First-principles data

When the (001) surface of K4P2S6·4H2O (P21/c) (ending in O (out of SO) over S (out of SO) and 2 H, from the bulk band edges) is calculated with DFT (r2SCAN), the electron affinity is 1.80 eV.
In the lab, Ca(H2PO4)2·H2O (P-1) shows a formation enthalpy of -3418 kJ/mol for Ca(H2PO4)2(H2O), or -1.968 eV/atom (298 K). When Ca(H₂PO₄)₂·H₂O (P1̄, no. 2) is calculated with r2SCAN+rVV10, the formation energy is -1.94 eV per atom.